Within hybrid DFT (HSE06), the Cd<sub>5</sub>Se<sub>4</sub>Te (1 0 0) surface in I-4 (4.9 Å thin film) is found to have an ionization potential of 6.12 eV. Cl substituting for I in a sheet of Au2BrI (1 in 9) was studied in DFT (r2SCAN) (remark: doubtful), where its ionization potential equals 5.11 eV. Within DFT (r2SCAN), the PbCd<sub>3</sub>S<sub>4</sub> (0 1 0) surface in Cm (8.4 Å thin film) is found to have an ionization potential of 5.50 eV. The (010) surface of In2GaP2As in Cm (4.1 Å film) was studied in r2SCAN+D3(BJ)-ATM, where its ionization potential equals 5.53 eV. Within DFT (r2SCAN), the Ga<sub>3</sub>AlPSb<sub>3</sub> (11-20) surface in P3m1 (4.2 Å thin film) is found to have an ionization potential of 5.48 eV. The (10-10) surface of Cd3S2Te in P63mc (11.1 Å film) was studied in HISS, where its ionization potential equals 5.82 eV. the Cd<sub>2</sub>OSe (1 1 0) surface in Cmc2<sub>1</sub> (10.8 Å thin film) was studied in DFT-PBEsol (remark: doubtful: the cells may differ in a second way, such as a distortion that only some of them made, so their differences needn't come from the stated change), where its ionization potential equals 5.57 eV. Within AM05, the (1 1 0) surface plane of AlN (aluminum nitride) in P4<sub>2</sub>/mnm (13.1 Å thin film) is found to have an ionization potential of 5.64 eV. In experiments on AlN (P63mc), the ionisation energy is 9.5 eV (air-exposed epitaxial film, unchanged after sputter and anneal, synchrotron ARUPS). the CsVMo<sub>2</sub>O<sub>8</sub> (10-10) surface in P-3m1 (9.8 Å thin film) was studied in DFT (r2SCAN), where its ionization potential equals 4.83 eV. the MgZn<sub>2</sub>S<sub>3</sub> (0 1 0) surface in Imm2 (17.4 Å thin film) was studied in hybrid DFT (HSE06), where its ionization potential equals 7.13 eV. Within DFT (r2SCAN), the HgP<sub>2</sub> (1 0 0) surface in Pna2<sub>1</sub> (9.8 Å thin film) is found to have an ionization potential of 4.95 eV. Within rMS-RPBEl, a sheet of Pt2S3Se in P2/m (1 layer) is found to have an ionization potential of 6.01 eV. the Cs<sub>4</sub>BeP<sub>2</sub> (11-20) surface in R-3m (12.0 Å thin film) was studied in DFT (r2SCAN), where its ionization potential equals 2.13 eV. A two-dimensional (2D) nanosheet of GaSF in Pnnm (2 monolayers) was studied in rVV10, where its ionization potential equals 8.46 eV. Within DFT-PBEsol, the (10-10) surface of KBiS2 in P-3m1 (14.0 Å film) is found to have an ionization potential of 5.01 eV. The (11-20) surface plane of ZnGeN<sub>2</sub> (zinc germanium nitride) in R3m (9.6 Å thin film) was studied in DFT-PBEsol, where its ionization potential equals 5.39 eV.